Calculated properties

With PBE0, we obtain for the (N_{O} + Al_{Zr}) complex in m-zirconia (remark: Al_Zr–N_O(+4) has rearranged away from the named sites) a pair binding energy for Al_{Zr}^0 + N_{O}^+4 → (Al_{Zr}–N_{O})^+4 (energy cost of separating the pair) of 3.08 eV. With r2SCAN with HSE06 band edges, we obtain for the H_{i} defect in Ga7AlO12 (P-1) (under the most favorable growth conditions for the defect) a formation energy with the Fermi level at midgap of 0.11 eV. Calculations on Be on Ga's site next to Sn on Ga's site in zinc-blende GaAs (F-43m) with r2SCAN meta-GGA yield a pair binding energy for Be_{Ga}^-1 + Sn_{Ga}^+1 → (Be_{Ga}–Sn_{Ga})^0 (energy cost of separating the pair) of 0.30 eV. With r2SCAN meta-GGA, we obtain for the (10-12) surface of KLaFe(CN)6 (P-31c) (ending in N over N (out of C2N), 2 C (out of C2N) and N, from the bulk band edges) an IP of 5.9 eV.